{"compound": "cubic Li2MgAs", "space_group": "#216", "method": "DFT-PBE", "volumetric mass density [g cm⁻³]": 2.61, "decomposition energy ΔEd (compound minus competing phases) [meV per atom]": 284, "atomization energy per atom [eV per atom]": 2.28, "density of states at the Fermi level [per eV per atom]": 0.65}
{"compound": "cubic Hg2NI", "space_group": "#227", "method": "r2SCAN+rVV10", "volumetric mass density [g cm⁻³]": 8.51, "decomposition energy ΔEd (compound minus competing phases) [meV per atom]": 390, "atomization energy per atom [eV per atom]": 1.70}